Simulation summary

When the reaction AlMe2* → AlMe* + Me* (further dissociation; following AlMe3 → AlMe2* + Me*; the grafted Al is bonded to two O of the surface) on bare monoclinic HfO2(-111) (1.31 nm² cell) is calculated with r²SCAN+rVV10, the d_C–Hf (newly formed bond, final state) is 2.38 Å.
When the ligand transfer F* + Ga(CH3)3 → CH3* + GaF(CH3)2, which hands CH3 to a top Hf atom (originally bonded to 6 F) on HfF4 in the amorphous phase (simulation cell with a 1.39 nm² cross-section parallel to the surface) is calculated with r²SCAN+rVV10 (remark: one site of one small amorphous model), the bond distance of the new C–Hf bond in the final state is 2.17 Å.